| Compound | Symmetry | Case | Theory | Remark | Result |
|---|---|---|---|---|---|
| near-interface As dangling-bond trap with Al, Ga and In back bonds (one of each) for Al₂O₃ on As-terminated In₀.₅Ga₀.₅As(001) | - | 1.1 Å into the In0.5Ga0.5As from interface 1, the upper As-terminated (001) face of In0.5Ga0.5As against Al2O3, total charge -1, reaction: As-H + H in a bond of the channel → bare As + H2 | r2SCAN meta-GGA | one path at one site in one model; the bonds that change differ from those named; the H2 is bound to the site; not checked against measurements | energy of the initial state relative to the neutral dangling bond alone, H2 in the gas and an electron at the conduction edge of In0.5Ga0.5As -0.53 eV; energy of the transition state relative to the neutral dangling bond alone, H2 in the gas and an electron at the conduction edge of In0.5Ga0.5As 0.69 eV |
| amorphous In-Ga-Zn-O (In:Ga:Zn = 1:3:2) | - | In atom (neighbours O at 2.03, 2.16, 2.28 and 2.40 Å; nearest metal Ga at 3.04 Å; 1.73 Å from the defect) with the most spin in its sphere at an O vacancy holding one H (charge 0; as H on metal; the missing O was bonded to 2 In and 1 Ga; nearest metals In at 1.7 Å, In at 2.0 Å, Ga at 2.2 Å, Zn at 3.4 Å and Zn at 3.5 Å) | LAK on r2SCAN geometries | a learned potential made the glass; this form is never the stable one in HSE06 | l = 0 component of the spin population in the atom's PAW augmentation sphere 0.156 electrons; atomic p spin population (PAW sphere) 0.097 electrons; d component of the site-projected spin magnetisation (PAW sphere) -0.001 electrons |
| one Cr atom on free-standing graphene with a Stone-Wales defect | - | where it lands | r2SCAN+rVV10 | this method missed its lab check; the atom heals the defect | vertical distance from the sheet midplane 2.37 Å |
| WC | P-6m2 | free-standing 0.51 nm thick (10-10) film, 4 atomic layers, unlike faces with the top one C-terminated | PBEsol on rescaled r2SCAN geometries | functionals differ widely on its moments | DOS at EF 0.846 states/(eV atom) |
| bixbyite In2O3 | #206 | interstitial N, charge 0, spin 1/2, about C1 symmetry, nucleus: O with 4 In at 2.13 to 2.24 Å, 2.88 Å from the atom with the most spin | HSE06 hybrid DFT | - | PAW-sphere p spin population of the atom 0.014 electrons |
| freestanding ZrO2 membrane with (011) faces and 8 cation layers, derived from the polar oIII polymorph (Pca2_1) | - | polar axis c, with 1 × (O added as a peroxide) on each face per 38 Å² cell, faces named by its polarization as cut | one-shot HSE06 on r2SCAN+rVV10 orbitals and geometries | not checked against measurements; the film left that phase as it relaxed, and what it became depends on the search | slab energy in excess of the bulk crystal and free O2 at 0 K, divided by the total area of both surfaces 1.291 J/m2; E_rel w.r.t. monoclinic P21/c bulk and O2(g) at 0 K 443.5 meV per cation |
| NF3 adsorbed on bare Ir(111) | - | coverage 0.98 per nm², reacted: split into NF (on Ir) and 2 × F (on Ir), 2 F-N bonds opened | r2SCAN+rVV10 | this method missed its lab check; other products may be lower | reactive adsorption energy from the gas (negative if exothermic) -3.27 eV |
| low-density amorphous InGaZnO4 (5.24 g/cm³) | - | O atom (bonded to 1 In, 1 Ga and 2 Zn; 3.52 Å from the defect) at an O vacancy (charge 0; the missing O was bonded to 1 Ga and 2 Zn; nearest metals Ga at 1.6 Å, Zn at 1.7 Å, Zn at 2.1 Å, Zn at 2.9 Å and Ga at 3.0 Å) | r2SCAN meta-GGA | such values missed their lab check; a learned potential made the glass; includes a lasting rearrangement of the glass | ¹⁷O C_Q 1.33 MHz; quadrupole asymmetry parameter η 0.74 |
| vapor-phase ligand metathesis of SiH3N(CH3)2 with AlCl3 giving SiH2ClN(CH3)2 and AlHCl2 | - | - | transition-state theory with Eckart tunneling on ωB97M-V//ωB97X-D3(BJ) | not checked against measurements; the pair may be trapped as a complex | log₁₀ of the rate coefficient in cm³ molecule⁻¹ s⁻¹ at 100 °C in the high-pressure limit -18.6; log₁₀ of the rate coefficient in cm³ molecule⁻¹ s⁻¹ at 200 °C in the high-pressure limit -17.9; log₁₀ of the rate coefficient in cm³ molecule⁻¹ s⁻¹ at 300 °C in the high-pressure limit -17.4; log₁₀ of the rate coefficient in cm³ molecule⁻¹ s⁻¹ at 400 °C in the high-pressure limit -17.1 |
| wurtzite Al0.75Sc0.25N with La on 16.7% of the cation sites | - | stress-free, one quasi-random Al28Sc12La8N48 cell, single domain | HSE06 hybrid DFT | not checked against measurements | piezoelectric stress coefficient e33 2.00 C/m2; piezoelectric stress coefficient e31 -0.64 C/m2; piezoelectric stress coefficient e15 -0.51 C/m2; piezoelectric stress constant e31,f of a clamped thin film -1.71 C/m2 |
| NH2/NH-terminated amorphous Si3N4 (4.3 NH2/nm², 4.3 NH/nm²) | - | reaction SiH2I2 → SiH2I* + I*, in-plane cell area 1.16 nm² | rev-vdW-DF2//r2SCAN+rVV10 | r2SCAN+rVV10 missed its lab check on barriers; its edge-sharing tetrahedra may be unusually reactive; one patch of a glass that a learned potential made; the adsorbed molecule has a nearly broken bond; the slab has a lower form | activation barrier from the adsorbed state 0.89 eV |
| amorphous SiO2 with 4.1 OH per nm² | - | PH3 adsorbed, 1.45 nm² cell | optB88-vdW//r2SCAN+rVV10 | not checked against measurements; one patch of a glass that a learned potential made; the slab has a lower form | E_ads of the molecule (negative = bound) -0.56 eV |